Computed values

DFT-PBEsol gives HfZrS (space group Imm2) an E_mix (ref. Hf2S and Zr2S, both P63/mmc) of 0.356 meV/atom.